Simulation summary

Compound & Symmetry & Functional & Result \\
\hline
AlPtMg & P$\bar{6}$2m & r²SCAN & interband contribution to ε$_{2}$ at 0.5 eV 102; interband contribution to ε$_{2}$ at 0.75 eV 72; interband contribution to ε$_{2}$ at 1 eV 39; interband contribution to ε$_{2}$ at 1.25 eV 40; interband contribution to ε$_{2}$ at 1.5 eV 30; interband contribution to ε$_{2}$ at 2 eV 21 \\
AuSb$_{2}$Se & Pmmm & r²SCAN & interband contribution to ε$_{2}$ at 3 eV 11; interband contribution to ε$_{2}$ at 5 eV 3.2 \\
Zn$_{2}$Co$_{3}$ & R$\bar{3}$m & r²SCAN & interband contribution to ε$_{2}$ at 3 eV 16; interband contribution to ε$_{2}$ at 5 eV 8.4 \\
In$_{3}$Mg$_{2}$Ba & P6$_{3}$/mmc & r²SCAN & interband contribution to ε$_{2}$ at 0.5 eV 99; interband contribution to ε$_{2}$ at 0.75 eV 53; interband contribution to ε$_{2}$ at 1 eV 46; interband contribution to ε$_{2}$ at 1.25 eV 32; interband contribution to ε$_{2}$ at 1.5 eV 23; interband contribution to ε$_{2}$ at 2 eV 15 \\